DFT results

| compound | symmetry | case | measured | theory | remark | highest Γ-point phonon frequency [1/cm] |
|---|---|---|---|---|---|---|
| NiMnF6 | #148 | - | - | r²SCAN | without LO-TO splitting | 601 |
| LaOsSi3 | I4mm | - | - | r²SCAN | without LO-TO splitting | 390 |
| Ag2Au3 | #12 | -2.4% (001) biaxial strain | - | EAM (force field) | without LO-TO splitting | 162 |
| Al5InAs3Sb3 | #156 | -1% (11-20) biaxial strain | - | PET-OMAD-S (machine-learned potential) | without LO-TO splitting | 361 |
| Ge2BiSbSe5 | Cm | -1% uniaxial strain along [100] | - | GGA-PBEsol | without LO-TO splitting | 185 |
| CdSiBi2 | I-42d | +1% uniaxial strain along [100] | - | PET-OMat-S (machine-learned potential) | without LO-TO splitting | 279 |
| HfO2 | Pca21 | -0.5% uniaxial strain along [100] | unstrained HfO2 (monoclinic, P21/c): highest zone-centre phonon = 774 cm⁻¹ (highest Raman-active mode, Raman spectroscopy) | GGA-PBEsol | without LO-TO splitting | 726 |
| In2S | #63 | -1.5% (001) biaxial strain | - | r²SCAN | without LO-TO splitting | 180 |
| Sn4Cu3 | #12 | sheared by +3.38% between the [100] and [010] axes | - | PET-OMat-S (machine-learned potential) | without LO-TO splitting | 174 |
| K5H4F | Immm | - | - | GGA-PBEsol | without LO-TO splitting | 764 |
| Mg3BN3 | P4/mmm | +3% biaxial strain in the (001) plane | - | PET-OMat-S (machine-learned potential) | without LO-TO splitting | 1706 |
| ZnAg2SiS4 | #82 | -0.8% uniaxial deformation along [110] | - | HISS | without LO-TO splitting | 524 |
| CdMgGe2As4 | #82 | +1% uniaxial deformation along [100] | - | PBE0 | without LO-TO splitting | 294 |
| CsAu3S2 | P-3m1 | - | - | r²SCAN | without LO-TO splitting | 331 |
| Pd2CuV | #119 | - | - | HSE | without LO-TO splitting | 222 |
| Sr2ZnPBi | #11 | - | - | r²SCAN | without LO-TO splitting | 365 |
| GdCuO2 | P63/mmc | at 3 GPa | - | r²SCAN | without LO-TO splitting | 746 |
| ScCa2S3 | #164 | cell parameters taken from Ca2YS3 | - | PET-OMat-S (machine-learned potential) | without LO-TO splitting | 282 |
| Zr2Cu4Se3S3 | #8 | - | - | r²SCAN | without LO-TO splitting | 364 |
| Zn2ZrAg | #123 | - | - | GGA-PBEsol | without LO-TO splitting | 199 |
| AlZnAgTe3 | #8 | - | - | GGA-PBEsol | without LO-TO splitting | 325 |
| Co7Mn | #225 | - | - | MEAM (force field) | without LO-TO splitting | 263 |
| Fe2YP2 | #139 | - | - | GGA-PBEsol | without LO-TO splitting | 428 |
| PdHf8 | #139 | - | - | MACE-MPA-0 (machine-learned potential) | without LO-TO splitting | 116 |